Simulation summary

formula & symmetry & case & functional & remark & result \\
\hline
clean β-Si$_3$N$_4$(0001) surface & - & F atom (in F4Mo; bonded to Mo; F-Mo 1.82 Å) of reacted MoF6 (split into F3Mo (on N) and 3 × F (on Si)), adsorbate coverage of 0.67 per nm² & HSE06 ΔSCF on r2SCAN+rVV10 geometries & its lab check passed, but had no case like this; the surface is metastable, as it has a lower form; other products may be lower; less sure, as electrons probably drifted into a level that the hole pulls down & E$_B$(F 1s) (adsorbate-free surface E$_{vac}$ = 0, calibrated to one experimental line) 691.87 eV \\
aqueous conversion of [Cu(C4H4O5)(H2O)3]⁻ (roughly seesaw, singlet, ligand bound by 1 carboxyl O, protonated at alcohol O) to [Cu(C4H4O5)(H2O)2]⁻ (T-shaped, singlet, ligand bound by 1 carboxyl O, protonated at alcohol O) & - & balanced by liquid water; ligand, in any protonation state: L-malate & r2SCAN-D4/SMD//B3LYP-D4 with no outer waters & not checked against measurements & standard Gibbs energy change at 25 °C 8.5 kJ/mol \\
V$_2$AlC (vanadium aluminum carbide) & P6$_3$/mmc, hexagonal & Mn diffusion by exchange with a vacancy, occupying the Al lattice site, associated with a missing Al atom & RPBE on r2SCAN geometries & not checked against measurements & impurity–vacancy binding energy (positive if attractive) -0.06 eV \\
tetragonal P42/nmc ZrO$_2$ co-doped with Sc on 6.25% of cation sites and H on 3.12% of anion sites & - & zero external stress, random alloy modelled by one Zr$_{30}$Sc$_2$O$_{62}$H$_2$ SQS & HSE06 & not checked against measurements & theoretical band-gap energy (counting any defect levels) 5.4 eV \\
non-crystalline In–Ga–Zn oxide with [In]:[Ga]:[Zn] = 2:1:2 & - & O atom (neighbours Ga at 1.89 Å (which has 4 O), In at 2.09 Å (6 O), In at 2.25 Å (6 O); 2.84 Å from the defect) at an O vacancy holding one H (charge -1; as H on metal; the missing O was bonded to 3 In and 1 Zn; nearest metals In at 1.8 Å, In at 2.2 Å, Zn at 2.2 Å, In at 2.3 Å and Zn at 3.7 Å) & HSE06 on r2SCAN geometries & such values missed their lab check; a learned potential made the glass; it may ionize in a larger cell; metals trap two of the electrons, and in HSE06 such forms are almost never as stable as charge +1 & electric quadrupole coupling constant C_Q of the O-17 nucleus 4.76 MHz; asymmetry parameter of the nuclear quadrupole interaction 0.15 \\
gaseous MoO2Br2 & - & name: dibromodioxomolybdenum & binary-encounter-Bethe (BEB) theory on G0W0 levels//ωB97X-D3(BJ) & not checked against measurements & total cross section for ionization by electron impact at 100 eV 14.5 Å²; total cross section for ionization by electron impact at 200 eV 11.7 Å²; total cross section for ionization by electron impact at 500 eV 6.92 Å²; total cross section for ionization by electron impact at 1000 eV 4.22 Å² \\
interstitial O near the interface of amorphous HfO2 on amorphous InGaZn4O7 & - & 2.4 Å into the amorphous HfO2 from interface 1, bonded to 3 Hf + 1 O at charge +2, bonded to 4 Hf at charge -2 & HSE06 & one site in one model; the defect moves or rebonds away from this site & net magnetic moment (spin only) in charge state 0 0.00 Bohr magnetons; shortest bond length of the O atom, to Hf, charge state 0 2.070 Å; IAO-based partial atomic charge on O at total charge 0 -0.79 e \\
the aqueous oxidation of the Ge-Si bond of GeH(SiH3)2-SiH3 (a cluster model of SiGe) by H2O2 with F⁻ & - & 3 further explicit waters, etchant at 1 mol/L, its parts already together, an alternative to the lowest path found, multistep oxidation & r2SCAN-D4/SMD//B3LYP-D4 & this method missed its lab check; rough, as a constrained structure stands in for a saddle; ωB97M-V's barriers for Ge and SiGe are far above those from measured etch rates & maximum Gibbs energy rise from the reactants or any minimum to a later transition state at 25 °C 59.8 kJ/mol \\